Calculated properties

Within r2SCAN meta-GGA, the (100) surface of Zr2PtSi2 in Immm (3.8 Å film) is found to have a surface energy σ of 2.31 J/m2.
The (001) surface of magnesium yttrium fluoride (MgY2F8) in C2/m (12.9-Å-thick slab) was studied in HSE06 hybrid DFT, where its surface energy σ equals 0.65 J/m2.
Within HSE06 hybrid DFT, the (110) surface of Ti-Ni-Al compound TiNiAl2 in P4/mmm (6.0-Å-thick slab) (remark: doubtful: it includes the strain energy of another functional's geometry) is found to have a surface energy σ of 1.95 J/m2.
Within GAM, the (110) surface of scandium gallium oxide (Sc3GaO) in Cmcm (9.5-Å-thick slab) (remark: doubtful: it includes the strain energy of another functional's geometry) is found to have a surface energy σ of 1.62 J/m2.
The (100) surface of barium palladium indium germanide (BaPd2InGe) in P4/nmm (6.7-Å-thick slab) was studied in r2SCAN+D3(BJ)-ATM, where its surface energy σ equals 0.90 J/m2.
Within r2SCAN meta-GGA, the (110) surface of Cr-Mn-Co compound CrMn2Co in P4/mmm (6.0-Å-thick slab) (remark: doubtful: it includes the strain energy of another functional's geometry) is found to have a surface energy σ of 2.43 J/m2.
Within r2SCAN meta-GGA, L12 Cu3Pd (311) in Pm-3m (4.4-Å-thick slab) is found to have a surface energy σ of 1.81 J/m2.
The (10-11) surface of Sr-In-Ga compound Sr4In2Ga in R-3m (9.5-Å-thick slab) was studied in HSE06 hybrid DFT (remark: doubtful: it includes the strain energy of another functional's geometry), where its surface energy σ equals 0.65 J/m2.
The (010) surface of Ru-Co-Ni-Al compound RuCo2Ni2Al5 in Amm2 (8.0-Å-thick slab) was studied in HSE06 hybrid DFT (remark: doubtful: it includes the strain energy of another functional's geometry), where its surface energy σ equals 2.06 J/m2.
Within mBEEF, Al3InAs3Sb (010) in Cm (10.4-Å-thick slab) (remark: doubtful: it includes the strain energy of another functional's geometry) is found to have a surface energy σ of 0.67 J/m2.
vanadium sesquioxide (100) in C2/m (14.9-Å-thick slab) was studied in HSEsol (remark: doubtful: it includes the strain energy of another functional's geometry), where its surface energy σ equals 1.39 J/m2.
The (010) surface of HfSiC2 in Pmc21 (12.4 Å film) was studied in PET-OMat-S (machine-learned potential), where its surface energy σ equals 1.85 J/m2.
The (010) surface of Ba-Au-Cu compound Ba2AuCu in Amm2 (11.3-Å-thick slab) was studied in PET-OMAD-S (machine-learned potential), where its surface energy σ equals 0.53 J/m2.
Within EAM (force field), the (001) surface of Ag-Cu compound Ag4Cu in C2/m (11.4-Å-thick slab) is found to have a surface energy σ of 1.08 J/m2.
Within DFT (PBEsol), zircon-type CrEuO4 (100) (3.6-Å-thick slab) is found to have a surface energy σ of 0.45 J/m2.
The (001) surface of calcium lanthanum selenide (CaLaSe2) in I41/amd (11.9-Å-thick slab) was studied in PET-OMAD-S (machine-learned potential), where its surface energy σ equals 0.43 J/m2.
Within SevenNet-0 (machine-learned potential), the (100) surface of Sc2InN3 in P4/nmm (8.0 Å film) is found to have a surface energy σ of 1.91 J/m2.
Within CHGNet 0.3.0 (machine-learned potential), the (010) surface of plutonium osmium boride (PuOsB4) in Cmmm (4.7-Å-thick slab) (remark: not the ground state) is found to have a surface energy σ of 1.47 J/m2.
Within DFT-LDA, the (101) surface of barium cobalt nitride (BaCo2N2) in I4/mcm (10.0-Å-thick slab) (remark: doubtful: it includes the strain energy of another functional's geometry) is found to have a surface energy σ of 1.34 J/m2.
The (100) surface of zirconium germanide (Zr2Ge) in I4/mmm (7.8-Å-thick slab) was studied in optPBE-vdW (remark: doubtful: it includes the strain energy of another functional's geometry), where its surface energy σ equals 1.85 J/m2.
Within MACE-MPA-0 (machine-learned potential), the (100) surface of lithium magnesium titanium oxide (Li2MgTiO4) in I-4m2 (4.0-Å-thick slab) is found to have a surface energy σ of 0.52 J/m2.
Within r2SCAN meta-GGA, the (100) surface of Pt-Ni-Sn compound Pt4Ni3Sn in I4/mmm (9.7-Å-thick slab) (remark: doubtful) is found to have a surface energy σ of 1.91 J/m2.
Ti4SiC2As (11-20) in P-6m2 (6.2-Å-thick slab) was studied in DFT-LDA (remark: doubtful: it includes the strain energy of another functional's geometry), where its surface energy σ equals 2.60 J/m2.
The (11-20) surface of Y2PtTe in R-3m (10.2 Å film) was studied in SevenNet-0 (machine-learned potential), where its surface energy σ equals 0.80 J/m2.
Within r2SCAN meta-GGA, the (100) surface of titanium ruthenium nickel germanide (Ti2RuNiGe2) in Pmn21 (5.7-Å-thick slab) (remark: doubtful: the cells may differ in a second way, such as a distortion that only some of them made, so their differences needn't come from the stated change) is found to have a surface energy σ of 2.13 J/m2.
Within r2SCAN meta-GGA, the (100) surface of WMo in P4/nmm (4.4 Å film) is found to have a surface energy σ of 3.12 J/m2.
Within MEAM (force field), the (10-10) surface of Co-Pd compound Co2Pd in P-62m (11.7-Å-thick slab) is found to have a surface energy σ of 2.08 J/m2.
The (11-20) surface of strontium platinum oxide (SrPtO3) in R-3 (5.5-Å-thick slab) was studied in HSE06 hybrid DFT (remark: doubtful: it includes the strain energy of another functional's geometry), where its surface energy σ equals 1.25 J/m2.
Within r2SCAN meta-GGA, hexagonal Laves phase V2Zr (10-10) (4.5-Å-thick slab) is found to have a surface energy σ of 2.01 J/m2.
The (11-20) surface of AgCuZn2 in R-3m (5.5 Å film) was studied in r2SCAN meta-GGA (remark: doubtful: it includes the strain energy of another functional's geometry), where its surface energy σ equals 1.10 J/m2.
The (010) surface of Cu2I3 in Cc (12.3 Å film) was studied in HSE06 hybrid DFT (remark: doubtful: it includes the strain energy of another functional's geometry), where its surface energy σ equals 0.09 J/m2.
Within SevenNet-0 (machine-learned potential), Zn2CdSTe2 (11-20) in P3m1 (8.5-Å-thick slab) is found to have a surface energy σ of 0.22 J/m2.